Calculated properties

Within r2SCAN+rVV10, non-polar orthorhombic (Pbcn) HfO2 with Si on 6.25% of the cation sites (stress-free, one quasi-random Hf30Si2O64 cell) (remark: not checked against measurements) is found to have a minimum pseudocubic lattice parameter of 4.874 Å, an intermediate-length cell edge in the pseudocubic setting of 5.137 Å and a long-axis lattice parameter of the pseudocubic cell of 5.624 Å.
tetragonal ZrO2:Ga,V (P42/nmc, 6.25% Ga and 6.25% V relative to all cations) (cell and ions relaxed to zero stress, single Zr28Ga2V2O64 SQS cell) was studied in r2SCAN meta-GGA (remark: not checked against measurements; the tetragonal cell is distorted, and is tetragonal only on average), where its minimum pseudocubic lattice parameter equals 5.083 Å, its intermediate-length cell edge in the pseudocubic setting equals 5.097 Å and its long-axis lattice parameter of the pseudocubic cell equals 5.241 Å.
Pbcn-phase HfO2 with La and Nb substituting 3.12% and 3.12% of the cations, respectively (cell and ions relaxed to zero stress, single Hf30LaNbO64 SQS cell) was studied in r2SCAN+rVV10 (remark: not checked against measurements), where its minimum pseudocubic lattice parameter equals 4.924 Å, its intermediate-length cell edge in the pseudocubic setting equals 5.212 Å and its long-axis lattice parameter of the pseudocubic cell equals 5.714 Å.
Within DFT-LDA, tetragonal (P42/nmc) Hf0.5Zr0.5O2 with Be on 3.12% of the cation sites and compensating vacancies on 1.56% of the O sites (clamped to the polar phase's (001) plane at +2% biaxial strain, in its own lowest orientation, one quasi-random Zr16Hf15BeO63 cell) (remark: not checked against measurements; the tetragonal cell is distorted, and is tetragonal only on average) is found to have a minimum pseudocubic lattice parameter of 4.974 Å, an intermediate-length cell edge in the pseudocubic setting of 5.095 Å and a long-axis lattice parameter of the pseudocubic cell of 5.294 Å.
Y-doped antipolar orthorhombic Pbca ZrO2 with 6.25% Y on the cation sites and 1.56% charge-compensating O vacancies on the O sites (epitaxially strained to the (001) plane of the polar phase at +1% biaxial strain, in its own lowest-energy orientation, single Zr30Y2O63 SQS) was studied in DFT-LDA (remark: not checked against measurements), where its minimum pseudocubic lattice parameter equals 4.969 Å, its intermediate-length cell edge in the pseudocubic setting equals 5.082 Å and its long-axis lattice parameter of the pseudocubic cell equals 5.273 Å.
vacancy-compensated Cd-doped ZrO2 (monoclinic, P21/c) with 6.25% Cd on cation sites and 3.12% vacancies on O sites (cell and ions relaxed to zero stress, single Zr30Cd2O62 SQS cell) was studied in HSE06 hybrid DFT (remark: not checked against measurements), where its minimum pseudocubic lattice parameter equals 5.166 Å, its intermediate-length cell edge in the pseudocubic setting equals 5.187 Å and its long-axis lattice parameter of the pseudocubic cell equals 5.337 Å.
Within DFT-LDA, antipolar o-ZrO2 (Pbca) with Ce substituted at 3.12% of the cation sites (cell and ions relaxed to zero stress, single Zr31CeO64 SQS cell) is found to have a minimum pseudocubic lattice parameter of 5.001 Å, an intermediate-length cell edge in the pseudocubic setting of 5.043 Å and a long-axis lattice parameter of the pseudocubic cell of 5.219 Å.
monoclinic (P21/c) HfO2 with Sn on 18.8% of the cation sites (stress-free, one quasi-random Hf26Sn6O64 cell) was studied in r2SCAN meta-GGA (remark: not checked against measurements), where its minimum pseudocubic lattice parameter equals 5.124 Å, its intermediate-length cell edge in the pseudocubic setting equals 5.131 Å and its long-axis lattice parameter of the pseudocubic cell equals 5.351 Å.
Within DFT-LDA, tetragonal ZrO2:Sn (P42/nmc, Sn at 25% of cations) (cell and ions relaxed to zero stress, single Zr24Sn8O64 SQS cell) (remark: not checked against measurements; the tetragonal cell is distorted, and is tetragonal only on average) is found to have a minimum pseudocubic lattice parameter of 5.038 Å, an intermediate-length cell edge in the pseudocubic setting of 5.046 Å and a long-axis lattice parameter of the pseudocubic cell of 5.194 Å.
the P21/c monoclinic phase of ZrO2 with Gd dopants on 6.25% of cation sites and Nb co-dopants on 6.25% (cell and ions relaxed to zero stress, single Zr28Gd2Nb2O64 SQS cell) was studied in DFT (PBEsol) (remark: not checked against measurements), where its minimum pseudocubic lattice parameter equals 5.138 Å, its intermediate-length cell edge in the pseudocubic setting equals 5.223 Å and its long-axis lattice parameter of the pseudocubic cell equals 5.304 Å.
Within DFT (PBEsol), antipolar o-Hf0.5Zr0.5O2 (Pbca) with Ge substituted at 6.25% of the cation sites (epitaxially strained to the (001) plane of the polar phase at +3% biaxial strain, in its own lowest-energy orientation, single Hf15Zr15Ge2O64 SQS) (remark: not checked against measurements) is found to have a minimum pseudocubic lattice parameter of 4.869 Å, an intermediate-length cell edge in the pseudocubic setting of 5.165 Å and a long-axis lattice parameter of the pseudocubic cell of 5.425 Å.
Within r2SCAN+rVV10, tetragonal HfO2:Y,P (P42/nmc, 9.38% Y and 9.38% P relative to all cations) (cell and ions relaxed to zero stress, single Hf26Y3P3O64 SQS cell) (remark: not checked against measurements; the tetragonal cell is distorted, and is tetragonal only on average) is found to have a minimum pseudocubic lattice parameter of 5.073 Å, an intermediate-length cell edge in the pseudocubic setting of 5.101 Å and a long-axis lattice parameter of the pseudocubic cell of 5.170 Å.
Within HSE06 hybrid DFT, t-HfO2 (space group P42/nmc) with 6.25% Ce placed in adjacent cation planes in turn, the planes perpendicular to b of the polar phase (no applied stress or strain, modeled with a Hf30Ce2O64 cell) (remark: not checked against measurements) is found to have a minimum pseudocubic lattice parameter of 5.080 Å, an intermediate-length cell edge in the pseudocubic setting of 5.081 Å and a long-axis lattice parameter of the pseudocubic cell of 5.205 Å.
HfO2 in the monoclinic P21/c structure with 1.56% O-site vacancies, uncompensated (epitaxially matched to polar-phase (111) at 0% in-plane biaxial strain, oriented to minimize its own energy, Hf32O63 cell) was studied in r2SCAN+rVV10 (remark: not checked against measurements; the monoclinic phase is strongly distorted), where its minimum pseudocubic lattice parameter equals 5.045 Å, its intermediate-length cell edge in the pseudocubic setting equals 5.163 Å and its long-axis lattice parameter of the pseudocubic cell equals 5.382 Å.
O-deficient La-doped monoclinic Hf0.5Zr0.5O2 (P21/c), 6.25% of cations replaced by La, 1.56% of O sites vacant to balance the dopant and 3.12% more vacant and uncompensated (cell and ions relaxed to zero stress, single Hf15Zr15La2O61 SQS cell) was studied in DFT (PBEsol) (remark: not checked against measurements), where its minimum pseudocubic lattice parameter equals 5.118 Å, its intermediate-length cell edge in the pseudocubic setting equals 5.229 Å and its long-axis lattice parameter of the pseudocubic cell equals 5.278 Å.
the P21/c monoclinic phase of HfO2 with Si dopants on 3.12% of cation sites and Sn co-dopants on 3.12% (cell and ions relaxed to zero stress, single Hf30SiSnO64 SQS cell) was studied in r2SCAN+rVV10 (remark: not checked against measurements), where its minimum pseudocubic lattice parameter equals 5.087 Å, its intermediate-length cell edge in the pseudocubic setting equals 5.136 Å and its long-axis lattice parameter of the pseudocubic cell equals 5.304 Å.